Calculated properties

The (001) surface of PdAu3Sn6 in P21/c (14.4 Å film) was studied in HSE06, where its average DOS within approximately ±0.2 eV of the Fermi level equals 0.354 states/eV per atom.
The (100) surface of SrRhSn in P4/nmm (9.0 Å film) was studied in WC, where its average DOS within approximately ±0.2 eV of the Fermi level equals 0.558 states/eV per atom.
Within r2SCAN, the (10-10) surface of Y2Fe3Al in P63/mmc (13.4 Å film) is found to have an average DOS within approximately ±0.2 eV of the Fermi level of 0.984 states/eV per atom, an electron spin polarization in an energy window around E_F of -34.35 % and a largest local spin magnetic moment μ_spin of 2.851 μ_B.
Within r2SCAN, the (010) surface of HfZr2TiN2 in Amm2 (15.2 Å film) is found to have an average DOS within approximately ±0.2 eV of the Fermi level of 0.667 states/eV per atom.
Within r2SCAN, a (1 1 0) slab of cubic MgPtRhSc in F-43m (6.7 Å thick film) is found to have an average DOS within approximately ±0.2 eV of the Fermi level of 0.429 states/eV per atom.
tetragonal CoIrSi2Sr in I-4m2 was studied in r2SCAN, where its average DOS within approximately ±0.2 eV of the Fermi level equals 0.288 states/eV per atom.
A (1 0 0) slab of orthorhombic RhTa in Pmma (6.8 Å thick film) was studied in WC, where its average DOS within approximately ±0.2 eV of the Fermi level equals 1.258 states/eV per atom.
Within BEEF-vdW, a (0 1 0) slab of orthorhombic Al5Ti in Cmmm (12.5 Å thick film) is found to have an average DOS within approximately ±0.2 eV of the Fermi level of 0.485 states/eV per atom.
Within BLYP, a (1 0 0) slab of monoclinic Al3Ga2Zn2 in C2/m (5.7 Å thick film) (remark: doubtful) is found to have an average DOS within approximately ±0.2 eV of the Fermi level of 0.309 states/eV per atom.
Within HSE12s, a (10-11) slab of rhombohedral CPd2V2 in R-3m (4.9 Å thick film) is found to have an average DOS within approximately ±0.2 eV of the Fermi level of 0.578 states/eV per atom.
Within rVV10, a freestanding sheet of monoclinic Mo2NbS10Ta2 in Cm (2L) is found to have an average DOS within approximately ±0.2 eV of the Fermi level of 0.474 states/eV per atom.
tetragonal tricopper germanide in I4/mmm was studied in mBEEF, where its average DOS within approximately ±0.2 eV of the Fermi level equals 0.253 states/eV per atom and its ⟨v_F⟩ equals 8.822 10⁵ m/s.
Within r2SCAN, a (1 0 0) slab of tetragonal IrPdSnZn in I-4m2 (8.3 Å thick film) (remark: doubtful) is found to have an average DOS within approximately ±0.2 eV of the Fermi level of 0.442 states/eV per atom.
Within r2SCAN+D3(BJ)+SOC, a (1 0 0) slab of tetragonal BaGa3Pt in I4mm (11.2 Å thick film) is found to have an average DOS within approximately ±0.2 eV of the Fermi level of 0.559 states/eV per atom.
A (0 1 0) slab of monoclinic Co3FePt in P21/m (3.6 Å thick film) was studied in PBEsol+SOC, where its average DOS within approximately ±0.2 eV of the Fermi level equals 1.444 states/eV per atom, its largest local spin magnetic moment μ_spin equals 2.989 μ_B and its maximum absolute local orbital moment equals 0.120 μ_B.
The (10-10) surface of Ti3N in R-3c (4.4 Å film) was studied in LDA, where its average DOS within approximately ±0.2 eV of the Fermi level equals 1.004 states/eV per atom.